crystal	space group	system	theory	remark	result
Mn2V2Cr3Ru	Pmmm	-	SevenNet-l3i5 (machine-learned potential)	-	θD from elastic constants 399.5 K
MgSc2In	Fm-3m	neutral Mg on the Sc site (MgSc), 32-atom cell, from the pure elements	DFT-PBEsol	-	defect formation enthalpy ΔHf 0.46 eV
Pt6Ge3Si	Amm2	(010) surface plane, 5.2 Å film	DFT-r2SCAN	-	electron work function 5.14 eV
NbPd5Zn	P4/mmm	Al at the Zn position (AlZn), 1 in 4	DFT-PBEsol	-	DOS near EF (about ±0.4 eV) 0.221 states/eV per atom
Ba2MnO3	C2/c	-	DFT-PBEsol	not the ground state	bulk modulus 81 GPa
HfZrTi3N5	R3m	C at the N position (CN) (site 3 of 5), 5% C	r²SCAN+SOC	-	DOS near EF (about ±0.4 eV) 0.360 states/eV per atom
MgHf2Ir3	P4/mmm	-	PET-OMat-S (machine-learned potential)	-	volume per atom 16.9 Å^3/atom
Sr2Cu2Zn	Immm	(100) surface plane, 6.3 Å film	DFT-r2SCAN	-	electron work function 2.62 eV